Simulation summary

LDA run on trigonal TaPI in P3m1 (remark: doubtful: it includes the strain energy of another functional's geometry) finished: configurational energy relative to the ordered P-6m2 structure containing 30% unlike pairs = -207.6 meV atom⁻¹
LAK run on trigonal MoSSe in P-3m1, P-3m1 order with 10% unlike pairs (remark: doubtful: it includes the strain energy of another functional's geometry) finished: configurational energy relative to the ordered P-6m2 structure containing 30% unlike pairs = -2.413 meV atom⁻¹
PET-OMat-S (machine-learned potential) run on NbSSe in P-6m2, P-6m2 order with 5% unlike pairs (remark: doubtful: it includes the strain energy of another functional's geometry) finished: configurational energy relative to the ordered P-6m2 structure containing 30% unlike pairs = -1.875 meV atom⁻¹
LDA run on trigonal NbSTe in P3m1, P3m1 order with 20% unlike pairs (remark: doubtful: it includes the strain energy of another functional's geometry) finished: configurational energy relative to the ordered P-6m2 structure containing 30% unlike pairs = -8.106 meV atom⁻¹
LDA run on trigonal NbSeTe in P-3m1 (remark: doubtful: it includes the strain energy of another functional's geometry) finished: configurational energy relative to the ordered P-6m2 structure containing 30% unlike pairs = -9.020 meV atom⁻¹
PBE+rVV10L run on trigonal Ga2TeSe in P3m1 (remark: doubtful: it includes the strain energy of another functional's geometry) finished: configurational energy relative to the ordered P-6m2 structure containing 30% unlike pairs = 0.132 meV atom⁻¹